Calculated properties

SiH3SiH2SiH2* on Si-terminated NbSi2(10-12) precovered with 13.7 Si*/nm² (supercell area of 1.53 nm²) was studied in rev-vdW-DF2 (remark: the layer has a lower arrangement that the search missed), where its shortest bond from adsorbate Si to surface Si equals 2.35 Å, its Si-H bond length within the adsorbate equals 1.50 Å and its Si-Si bond length within the adsorbate equals 2.35 Å.